| crystal | symmetry | system | method | remark | result |
|---|---|---|---|---|---|
| amorphous indium gallium zinc oxide with an atomic ratio of In:Ga:Zn = 5:1:3 | - | metal atom (of those within 4 Å) whose 1s level changes most at interstitial H (charge +1) | LAK ΔSCF on r²SCAN geometries | not checked against measurements; a learned potential made the glass; without the cell's charged background, about 0.2 eV higher per unit of positive charge; some sites include a lasting rearrangement of the glass | In 3d core-level shift (CLS) averaged over 8 In sites and referenced to the mean In binding energy in the defect-free film 0.30 eV; min. ΔBE(In 3d) (8 In sites, vs. mean In BE of the defect-free film) -0.12 eV; In 3d BE shift vs. the defect-free film's In mean (highest of 8 sites occupied by In) 0.84 eV; average In 3d binding energy shift of the 5 In atoms coordinated by 5 O, with respect to the In average in the defect-free film 0.33 eV; average In 3d binding energy shift of the 3 In atoms coordinated by 6 O, with respect to the In average in the defect-free film 0.24 eV |
| bare m-HfO2(-111) surface | - | intact adsorbed GaEt3, coverage 0.76 per nm² | r²SCAN on r²SCAN+rVV10 geometries | - | vacuum level (VL) shift due to the adsorbate, referenced to the adsorbate-free surface -0.03 eV |
| loss of the cyclic C(CH2CH2)CHCHCHCH ligand from adsorbed Mo(cyclo-C(CH2CH2)CHCHCHCH) to the Mo(110) surface, leaving Mo* | - | - | r²SCAN+rVV10//rev-vdW-DF2 | this method puts whole depositions too far uphill | ΔE of reaction with adsorbates at infinite separation -0.10 eV |
| PH3 on α-quartz SiO2(0001) with 9.7 geminal silanols per nm² | - | coverage 0.70 per nm², intact | ωB97M-V//r²SCAN+rVV10 | the same calculation in r2SCAN+rVV10 missed its lab check | E_slab+ads − E_slab − E_ads,free -0.26 eV |
| SnAu2Y2 | P4_2/mnm, No. 136 | r2SCAN structure | r²SCAN with spin–orbit coupling + Boltzmann transport with a constant mean free path | not checked against measurements | [ρ(B) − ρ(0)]/ρ(0) (orbital, B ⊥ J, mean of three axes, Bλ = 100 T nm) 3.0 %; [ρ(B) − ρ(0)]/ρ(0) (orbital, B ⊥ J, mean of three axes, Bλ = 1000 T nm) 69 %; longitudinal orbital MR (three-axis average, field × mean free path = 100 T nm) 0.98 %; longitudinal orbital MR (three-axis average, field × mean free path = 1000 T nm) 11 % |
| interstitial H in a stack of monoclinic HfO2(001) between TaC(001) electrodes | - | 1.9 Å from the electrode's outer plane at interface 1, 7.5×10¹³ per cm² | LAK | one site in one model; only its sign was checked against measurements | change in n-type Schottky barrier height, ΔSBH_n (positive with rising EWF) 0.13 eV |
| ZrCl3 + I channel of gas-phase ZrCl3I dissociation | - | - | B2GP-PLYP-D3(BJ)//ωB97X-D3(BJ) | not checked against measurements | D_0 3.56 eV |
| 4H-SiC | P6_3mc, No. 186 | oxygen–vacancy complex (O_C–V_Si), 4H polytype, charge +1, spin 3/2, on the hexagonal site of C and the quasi-cubic site of Si, about Cs symmetry, nucleus: C with 4 Si at 1.86 to 1.95 Å, 3.12 Å from the atom with the most spin | r²SCAN on HSE06 geometries | a state with opposed spins is lower; not HSE06's ground state; in a test radical the isotropic part was over 25% off the all-electron value | isotropic ¹³C hyperfine coupling constant 12.2 MHz; axial component b of the carbon-13 hyperfine tensor (A∥ = a + 2b) -0.96 MHz |